rhombohedral Al₂Zn₃Se₆ in R3; r2SCAN meta-GGA; computed band gap of the nonpolar reference structure 1.19 eV
orthorhombic Rh₂CaB₂ in Fddd, n-type carriers; r²SCAN + spin-orbit coupling (remark: The undoped crystal's own electrons and holes change the coefficient by 10 μV/K or more up to 10²¹ per cm³ at 300 K, up to 10²¹ at 600 K and up to 10²¹ at 900 K, and the second set's often at heavier doping and lower temperature too. Those values, of which some even have their sign reversed, hang on the overlap, and on giving electrons and holes the same relaxation time. r2SCAN can close a real gap. HSE06 gives these bands no gap); thermopower at 900 K for a doping level of 1e+18 cm⁻³ 16 μV K⁻¹; thermopower at 900 K for a doping level of 1e+19 cm⁻³ 16 μV K⁻¹; thermopower at 900 K for a doping level of 1e+20 cm⁻³ 14 μV K⁻¹; thermopower at 900 K for a doping level of 1e+21 cm⁻³ -4 μV K⁻¹
orthorhombic sodium hydrogen fluoride in Pnnm; r2SCAN meta-GGA; average on-site harmonic force constant for sodium 64 N/m; average on-site harmonic force constant for hydrogen 105 N/m; average on-site harmonic force constant for fluorine 136 N/m
ScZr6N8 in Fm-3m; r2SCAN meta-GGA; computed electronic band gap 0.00 eV
trigonal BaSiTeO₆ in P312, at a temperature of 300 K; r2SCAN meta-GGA; third-order force as a percentage of the second-order force for classical thermal displacements 12; percentage contribution of four-phonon processes to the scattering of heat-carrying phonons 5; coherence contribution to lattice thermal conductivity in percent 2
hexagonal silver monofluoride in P6₃/mmc, n-type carriers; r²SCAN + spin-orbit coupling (remark: The undoped crystal's own electrons and holes change the coefficient by 10 μV/K or more up to 10¹⁹ per cm³ at 300 K, up to 10¹⁹ at 600 K and up to 10²⁰ at 900 K, and the second set's often at heavier doping and lower temperature too. Those values hang on the gap, and on giving electrons and holes the same relaxation time. r2SCAN usually makes a gap too narrow. HSE06 gives these bands a gap of 1.43 eV); (S²σ/τ)_max at T = 600 K subject to abs(S) ≥ 100 μV/K 6.9 ×10¹⁰ W/(m K² s); (S²σ/τ)_max at T = 900 K subject to abs(S) ≥ 100 μV/K 11 ×10¹⁰ W/(m K² s)
monoclinic VAlCa₂O₅ in Cm; r²SCAN+U and HSE06; frequency ω of the strongest infrared-active mode 584 cm^-1; intensity of the strongest IR band 937 km/mol; total integrated IR intensity 7569 km/mol; ω_LO,max 901 cm^-1
CaS2O3·6H2O in P-1, electrons; HSE06 + spin-orbit coupling; thermopower at 300 K for a doping level of 1e+18 cm⁻³ -453 μV K⁻¹; thermopower at 300 K for a doping level of 1e+19 cm⁻³ -259 μV K⁻¹; thermopower at 300 K for a doping level of 1e+20 cm⁻³ -99 μV K⁻¹; thermopower at 300 K for a doping level of 1e+21 cm⁻³ -33 μV K⁻¹
orthorhombic Zn₅Mg₇La in Imm2; r2SCAN meta-GGA; Drude plasma frequency 4.5 eV; ⟨v_F²⟩^(1/2) 0.75 ×10⁶ m/s; electron–phonon coupling-weighted log-average phonon energy ħω_log 15 meV; α²F(ω)/ω-weighted RMS phonon energy 19 meV; λ⟨ω²⟩ 90 meV²; phonon energy at which the cumulative electron-phonon coupling λ(ω) reaches half its total 14 meV
tetragonal PdBaSi₃ in I4mm; r2SCAN meta-GGA (remark: without LO-TO splitting); highest Γ-point phonon frequency 336 cm^-1
K2Zn4Mn2Si4O15 in Imm2; r²SCAN+U; nearest-neighbour Si–O distance 1.59 Å; nearest-neighbour Zn–O distance 1.89 Å; nearest-neighbour Mn–O distance 1.99 Å; nearest-neighbour K–O distance 2.65 Å
YAgSeS in P21; r2SCAN meta-GGA; electron Fröhlich coupling constant 1.08; electron-polaron binding energy E_b 34 meV; conduction-band polaron mass 0.54 m_0; Fröhlich α (holes) 1.23; hole polaron stabilization energy 39 meV; polaron-renormalized hole effective mass 0.72 m_0
3R-tungsten disulphide in R3m; r²SCAN+rVV10; % change in a per 1% change in cell volume 0.09; percent c-axis strain at 1% volumetric strain 0.82
cubic Bi₂Mg₆AsN in Fm3̄m, hole carriers; r²SCAN + spin-orbit coupling (remark: The undoped crystal's own electrons and holes change the coefficient by 10 μV/K or more up to 10¹⁸ per cm³ at 600 K and up to 10¹⁹ at 900 K, and the second set's often at heavier doping and lower temperature too. Those values, of which some even have their sign reversed, hang on the gap, and on giving electrons and holes the same relaxation time. r2SCAN usually makes a gap too narrow. HSE06 gives these bands a gap of 0.39 eV); thermopower at 600 K for a doping level of 1e+18 cm⁻³ 359 μV K⁻¹; thermopower at 600 K for a doping level of 1e+19 cm⁻³ 304 μV K⁻¹; thermopower at 600 K for a doping level of 1e+20 cm⁻³ 145 μV K⁻¹; thermopower at 600 K for a doping level of 1e+21 cm⁻³ 92 μV K⁻¹
trigonal potassium hexafluoropalladate(IV) in P3̄m1, at a temperature of 300 K; r2SCAN meta-GGA; phonon frequency below which 50% of the heat is carried for a grain size of 100 nm 58 cm^-1; phonon frequency below which 90% of the heat is carried for a grain size of 100 nm 236 cm^-1
monoclinic Ba₃AsN in C2/m; r²SCAN + spin-orbit coupling; n_i(600 K) 3.1e+14 cm^-3; n_i(900 K) 4.2e+16 cm^-3